First-principles data

[r2SCAN ΔSCF on r2SCAN+rVV10 geometries] (2×2)-O/Ru(0001) (0.25 ML, hcp hollow), C atom (bonded to H, 2 C and Mg, and to Ru of the surface) of intact adsorbed MgCp2, adsorption density 0.99 nm⁻² (remark: not checked against measurements; partly dissociated, with a bond stretched by over 18%): core-level C 1s binding-energy shift (relative to C bonded to H, 2 C and Mg in gaseous MgCp2, after adding the adsorbate-free surface's work function) = -0.89 eV, initial-state part of the C 1s shift (relative to C bonded to H, 2 C and Mg in gaseous MgCp2, after adding the adsorbate-free surface's work function) = 1.49 eV, final-state (screening) part of the C 1s shift (relative to C bonded to H, 2 C and Mg in gaseous MgCp2, after adding the adsorbate-free surface's work function) = -2.38 eV
[PBEsol on HSE06 geometries] indium monophosphide, In vacancy, charge -1, spin 1, about C2v symmetry, nucleus: In with 4 P at 2.51 to 2.59 Å, 4.91 Å from the atom with the most spin, mean of 2 alike (remark: a lower, rearranged state exists; the ground state is unsure): site spin magnetisation (Voronoi-cell integration) = 0.000 electrons
[rev-vdW-DF2 on r2SCAN+rVV10 geometries] Sc single atom on suspended monolayer h-BN containing a four-atom vacancy cluster (N + 3 nearest neighbours) (remark: not checked against measurements; leaving the opening costs more): through-plane migration barrier across the sheet from the landing site = 0.02 eV
[HSE06] ScPdGa in No. 62, r2SCAN cell and atomic positions, with c > a > b: ballistic conductance per unit area across the (001) plane = 0.416 ×10¹⁵ S/m², ballistic conductance per unit area across the (100) plane = 0.645 ×10¹⁵ S/m², ballistic conductance per unit area across the (010) plane = 0.516 ×10¹⁵ S/m², ballistic conductance per unit area across the (110) plane = 0.610 ×10¹⁵ S/m², ballistic conductance per unit area across the (101) plane = 0.606 ×10¹⁵ S/m², ballistic conductance per unit area across the (011) plane = 0.495 ×10¹⁵ S/m²
[PBEsol ΔSCF on r2SCAN+rVV10 geometries] clean (110)-oriented RuAl surface, N atom (in C11H22HfN3; bonded to 2 C and Hf, and to Ru of the surface) of reacted HfCp(NMe2)3 (split into C11H22HfN3 (on Al and Ru) and H (on Ru)), adsorption density 1.00 nm⁻² (remark: not checked against measurements; other products may be lower): N 1s core-level shift (CLS) referenced to N with 2 C and one Hf as bonded neighbors in the free CpHf(NMe2)3 molecule, corrected by adding the work function of the adsorbate-free surface = 0.35 eV
[r2SCAN ΔSCF on r2SCAN+rVV10 geometries] bare Si(100) in the p(2×2) buckled-dimer reconstruction, C atom (bonded to H and 2 C, and to Si of the surface) of intact adsorbed RuCp2, adsorption density 0.85 nm⁻² (remark: not checked against measurements; partly dissociated, with a bond stretched by over 18%): core-level C 1s binding-energy shift (relative to C bonded to H, 2 C and Ru in gaseous RuCp2) = -0.88 eV, initial-state part of the C 1s shift (relative to C bonded to H, 2 C and Ru in gaseous RuCp2) = 0.84 eV, final-state (screening) part of the C 1s shift (relative to C bonded to H, 2 C and Ru in gaseous RuCp2) = -1.72 eV
[transition-state theory on r2SCAN+rVV10] Ir(111) + 1.0 O nm⁻² (terrace), etch step *Ir + *O → IrO(g) (the Ir is an adatom, and takes O from the terrace), A = 1.02 nm² per surface cell (remark: not checked against measurements; a higher saddle may lie on the way; the products lie above the transition state): log10(k [s⁻¹]) of the activated step at 25 °C = 2.0, log10(k [s⁻¹]) of the activated step at 250 °C = 6.7, log10(k [s⁻¹]) of the activated step at 600 °C = 9.3
[PBE0-D3(BJ)//ωB97X-D3(BJ)] gas-phase dissociative ionization e⁻ + GeMe3(OMe) → GeMe3 + OCH3⁺ (rearranged) + 2 e⁻ (remark: not checked against measurements): Eth (thermochemical, 0 K) = 11.16 eV
[HSE06 on r2SCAN+rVV10 geometries] CaTiO3 defect pyrochlore, unstressed (remark: not checked against measurements; the defect-pyrochlore cell's phonons weren't tested): energy with the perovskite phase taken as zero = 1838.2 meV per formula unit
[rev-vdW-DF2] H2(ads) on clean Cu(111), coverage 1.14 × 10¹⁴ cm⁻², molecular state (remark: the same calculation in r2SCAN+rVV10 missed its lab check; at best metastable, as a reacted form is lower in r2SCAN+rVV10): adsorption energy, negative when adsorption is favourable = -0.04 eV
[scalar-relativistic LDA] pair of neutral Hf and Pb atoms in vacuum, lowest-energy state found, classical scattering from the repulsive branch, as a function of c.m. collision energy (remark: not checked against measurements): cross section for momentum transfer at an energy of 100 eV = 5.87 Å², cross section for momentum transfer at an energy of 300 eV = 3.84 Å², cross section for momentum transfer at an energy of 1000 eV = 2.26 Å², cross section for momentum transfer at an energy of 3000 eV = 1.32 Å²
[ωB97M-V/C-PCM//B3LYP-D4 with no outer waters] C3H4N2 binding to [Ni(C3H4N2)(H2O)5]²⁺ in water (giving [Ni(C3H4N2)2(H2O)4]²⁺ + H2O), ligand, in any protonation state: imidazole (remark: the same calculation in ωB97M-V/SMD missed its lab check): log10 of the stability constant at 25 °C = 4.5
[scalar-relativistic LDA] pair of neutral Ba and Au atoms in vacuum, lowest-energy state found, classical scattering from the repulsive branch, as a function of c.m. collision energy (remark: not checked against measurements): cross section for momentum transfer at an energy of 100 eV = 5.76 Å², cross section for momentum transfer at an energy of 300 eV = 3.86 Å², cross section for momentum transfer at an energy of 1000 eV = 2.29 Å², cross section for momentum transfer at an energy of 3000 eV = 1.29 Å²
[transition-state theory on rev-vdW-DF2//r2SCAN+rVV10] clean (110) facet of W, tricarbonyl(cycloheptatriene)molybdenum adsorbed on a full inhibitor layer of acetic acid (bound by AcOH → C2H3O2* + ½ H2; 7.4 per nm²), slab cell with a surface area of 1.48 nm² (remark: not checked against measurements; with estimated vibrations): log10(k_des/s⁻¹) for molecular desorption at 150 °C = 12.5
[r²SCAN] regular Si-Si bond with added H near the interface of nitrided SiO2 on Si(001), distance from interface 1 into the Si: 1.2 Å (remark: one site in one model; not checked against measurements): E_bind (isolated H atom reference, EF = E_VBM(Si), > 0 if bound) = 2.18 eV, binding energy referenced to a single H atom in vacuum (Fermi level midway between the Si VBM and CBM, positive for exothermic binding) = 1.80 eV, binding energy relative to an isolated H atom with the Fermi level at the Si conduction band minimum (positive = bound) = 1.78 eV
[ωB97M-V//ωB97X-D3(BJ)] the gas-phase dissociation GeCl2(OtBu)⁻ → GeCl(OtBu)⁻ + Cl (remark: not checked against measurements): energy of dissociation at 0 K = 4.53 eV
[HSE06 on r2SCAN geometries] amorphous InGaZnO4, O atom (bonded to 1 In, 1 Ga and 1 Zn; 3.33 Å from the defect) at an O vacancy holding one H (charge +1; as H on metal; the missing O was bonded to 1 In, 2 Ga and 1 Zn; nearest metals Ga at 1.9 Å, Zn at 2.1 Å, In at 2.3 Å, Ga at 2.5 Å and Ga at 2.9 Å) (remark: such values missed their lab check; a learned potential made the glass): ¹⁷O quadrupolar coupling constant C_Q = 5.48 MHz
[RPBE on r2SCAN geometries] WSi2 in I4/mmm, interstitial Ti (remark: not checked against measurements; may not be converged with the cell's size): solution energy of Ti relative to bulk Ti = 6.31 eV
[rev-vdW-DF2] Al(CH3)2Cl adsorbed on Mo(110) (remark: this method missed its lab check; some starts fell apart, so it may be short-lived): surface binding energy of the adsorbate, Eb (negative if bound) = -2.02 eV, E_form using solid Al and CH4, HCl and H2 gases as references = -1.87 eV
[r2SCAN+rVV10] free-standing Hf0.5Zr0.5O2 slab (parent phase: tetragonal P42/nmc, orientation: (112), cation layers: 8), Miller indices referred to a 3.6 × 3.6 × 5.2 Å cell, alternating Hf and Zr planes, clean surface (remark: this method missed its lab check; the film left that phase as it relaxed, and what it became depends on the search): percentage change from bulk in the separation of cation layers 1 and 2 (labelled from the surface inwards, mean of upper and lower faces) = -28.1 %, percentage change from bulk in the separation of cation layers 2 and 3 (labelled from the surface inwards, mean of upper and lower faces) = 22.9 %, percentage change from bulk in the separation of cation layers 3 and 4 (labelled from the surface inwards, mean of upper and lower faces) = -17.8 %, percentage change from bulk in the separation of cation layers 4 and 5 (labelled from the surface inwards, mean of upper and lower faces) = 17.6 %
[HSE06] ferroelectric orthorhombic hafnium(IV) oxide, Ti–C defect pair (Ti_Hf–C_O), minimum-energy configuration at every charge state (remark: not checked against measurements): lowest principal value of the elastic dipole tensor for q = +2, EF = E_VBM (positive = expansive) = -6.1 eV, middle principal elastic dipole moment at charge +2, Fermi level at VBM (sign convention: positive expands the crystal) = 0.5 eV, maximum principal elastic dipole, charge +2, EF − E_VBM = 0 (positive for expansion) = 5.8 eV
[LDA] wurtzite Al0.75Sc0.25N with Y on 8.33% of the cation sites, (0001) film at -2% biaxial strain, one quasi-random Al32Sc12Y4N48 cell (remark: the same calculation in r2SCAN+rVV10 missed its lab check): optical dielectric constant normal to the c-axis = 5.44, electronic dielectric constant along [0001] = 5.63
[r2SCAN+rVV10//rev-vdW-DF2] the reaction CO2* → CO* + O* on Si-terminated tetragonal MoSi2(112) (remark: the same calculation in rev-vdW-DF2 missed its lab check): reaction barrier measured from the adsorbed reactant = 0.70 eV, apparent activation barrier, referenced to the gas-phase reactant = -0.22 eV
[transition-state theory on r2SCAN+rVV10 (no better than guessing on published processes)] TiN(111), with a full layer of NH in the places of the next N versus amorphous HfO2 with 6.7 OH per nm², initial uptake of tetrakis(dimethylamido)hafnium after the inhibitor (dimethylamino)trimethylsilane (100 Pa; a layer with a one-molecule gap in each cell wherever it stays), partial pressure of the precursor: 10 Pa (remark: this method missed its lab check on sticking probabilities; first steps on ideal surfaces, not a film's selectivity; one patch of a glass that a learned potential made; this approach missed its lab check on selectivity; uptake on HfO2 is rough): log10 of the uptake rate on NH-covered TiN over that on HfO2 (150 °C) = -7.2, log10 of the uptake rate on NH-covered TiN over that on HfO2 (250 °C) = -7.5